When the reaction [C5H7O2]* + Hf(NEtMe)4 → NEtMe* + [C5H7O2]Hf(NEtMe)3* (Hf(NEtMe)4 = tetrakis(ethylmethylamido)hafnium) at a full inhibitor layer of acetylacetone (enol) (bound by Hacac + OH* → C5H7O2* + H2O; 3.3 per nm²) on amorphous HfO2 with 6.7 OH per nm² (1.19 nm² cell, gas at 10 Pa) is calculated with transition-state theory on optB88-vdW//r2SCAN+rVV10 (remark: not checked against measurements; a higher saddle may lie on the way; a product has no bond to the surface, and might desorb; an unconfirmed saddle; crowded by its periodic images; one patch of a glass that a learned potential made; with estimated vibrations), the log10 of net reaction events per site per second at 150 °C, disregarding competing reactions is -24.4, the log10 of net reaction events per site per second at 250 °C, disregarding competing reactions is -21.1 and the log10 of net reaction events per site per second at 350 °C, disregarding competing reactions is -18.9.
When the reaction O-H* + MoCl5 → O-MoCl4* + HCl at a full inhibitor layer of ethanol (bound by EtOH + OH* → C2H5O* + H2O; 5.4 per nm²) on amorphous Al2O3 surface bearing 7.2 OH groups per nm² (1.11 nm² cell, gas at 10 Pa) is calculated with transition-state theory on r2SCAN+rVV10 (remark: not checked against measurements; from a constrained structure, not a true saddle; one patch of a glass that a learned potential made; the slab has a lower form; with estimated vibrations), the log10 of net reaction events per site per second at 250 °C, disregarding competing reactions is -12.2, the log10 of net reaction events per site per second at 400 °C, disregarding competing reactions is -10.0 and the log10 of net reaction events per site per second at 550 °C, disregarding competing reactions is -8.6.
When the reaction SiMe3(NHSiMe3) → hmds* + H* (by N-H scission, opening one of the surface's Si-O bonds; SiMe3(NHSiMe3) = hexamethyldisilazane) on amorphous SiO2 surface bearing 4.1 OH groups per nm² (1.45 nm² cell, gas at 10 Pa) is calculated with transition-state theory on r2SCAN+rVV10 (remark: this method missed its lab check on sticking probabilities; one patch of a glass that a learned potential made; the adsorbed and transition states count from slightly different forms of the surface; the product can fall back, so it assumes a further step that takes 1 s; the slab has a lower form; with estimated vibrations), the log10 of net reaction events per site per second at 150 °C, disregarding competing reactions is -10.5, the log10 of net reaction events per site per second at 250 °C, disregarding competing reactions is -11.7, the log10 of net reaction events per site per second at 350 °C, disregarding competing reactions is -12.4 and the log10 of net reaction events per site per second at 450 °C, disregarding competing reactions is -13.0.
We ran transition-state theory on rev-vdW-DF2//r2SCAN+rVV10 on the reaction Hf(NMe2)4 → C8H23HfN4* + H* (by C-H scission; Hf(NMe2)4 = tetrakis(dimethylamido)hafnium) at a full inhibitor layer of 1,2-ethanedithiol (bound by ethanedithiol → C2H4* + 2 S* + H2; 2.0 per nm²), less one molecule per cell, on bare W(110) (1.48 nm² cell, gas at 10 Pa) (remark: not checked against measurements; assumes that the H is carried off; with estimated vibrations) and found that its log10 of net reaction events per site per second at 150 °C, disregarding competing reactions is 4.1, its log10 of net reaction events per site per second at 250 °C, disregarding competing reactions is 3.2 and its log10 of net reaction events per site per second at 350 °C, disregarding competing reactions is 1.6.
When the reaction MoO2Cl2 → MoO2Cl* + Cl* at a full inhibitor layer of butylphosphonic acid (bound by BuPO3H2 → PC4H10O3* + ½ H2; 5.7 per nm²) on bare Ru(0001) (1.57 nm² cell, gas at 10 Pa) is calculated with transition-state theory on r2SCAN+rVV10 (remark: not checked against measurements; an inhibitor lifts off the surface, over an unknown barrier; includes a rearrangement of the surface; the adsorbed precursor is ionized, so this holds only at about one per cell; the inhibitors move aside, over an unknown barrier; the product can fall back, so it assumes a further step that takes 1 s; the reference layer relaxed to a lower form; the top may be a constrained point on the way into the layer; with estimated vibrations), the log10 of net reaction events per site per second at 250 °C, disregarding competing reactions is -9.4, the log10 of net reaction events per site per second at 400 °C, disregarding competing reactions is -10.3 and the log10 of net reaction events per site per second at 550 °C, disregarding competing reactions is -10.9.
When the reaction Mo(CO)6 → Mo(CO)5* + CO at a full inhibitor layer of butylamine (bound by BuNH2 → C4H11N*; 1.7 per nm²), less one molecule per cell, on a-Si3N4 with 4.3 NH2/nm² and 4.3 NH/nm² (1.16 nm² cell, gas at 10 Pa) is calculated with transition-state theory on r2SCAN+rVV10 (remark: not checked against measurements; its edge-sharing tetrahedra may be unusually reactive; one patch of a glass that a learned potential made; the slab has a lower form; with estimated vibrations), the log10 of net reaction events per site per second at 150 °C, disregarding competing reactions is -7.7, the log10 of net reaction events per site per second at 250 °C, disregarding competing reactions is -6.3 and the log10 of net reaction events per site per second at 350 °C, disregarding competing reactions is -5.3.
When the reaction Hf(NMe2)4 → C8H23HfN4* + H* (by C-H scission; Hf(NMe2)4 = tetrakis(dimethylamido)hafnium) at a full inhibitor layer of pyridine (bound by pyridine → C5H4N* + ½ H2; 4.6 per nm²) on bare Mo(110) (1.54 nm² cell, gas at 10 Pa) is calculated with transition-state theory on r2SCAN+rVV10 (remark: not checked against measurements; a product has no bond to the surface, and might desorb; assumes that the H is carried off; with estimated vibrations), the log10 of net reaction events per site per second at 150 °C, disregarding competing reactions is -22.0, the log10 of net reaction events per site per second at 250 °C, disregarding competing reactions is -19.0 and the log10 of net reaction events per site per second at 350 °C, disregarding competing reactions is -16.9.